First-principles data

formula, system, functional, remark, intensity-weighted band centre (harmonic) [cm-1], anharmonic wavenumber ν̃_anh (Morse approximation) [cm-1], harmonic wavenumber after deuteration (H → D) [cm-1]
α-cristobalite SiO2(101) surface with 4.9 single silanol groups per nm², "band of the symmetric C-H stretch of CH3 bonded to C (4 modes per cell) at the reacting site after the step O-SiMe3* + [AlMe2(OiPr)]2 → O-Al2Me3(OiPr)2* + SiMe4 (earlier: SiMe3(NMe2) binds at O-H and loses NMe2 as HNMe2), computational cell 1.6 nm² in area", r²SCAN+rVV10, such values missed their lab check in r2SCAN+rVV10; the product may have lower forms, 3016, 2888, 2168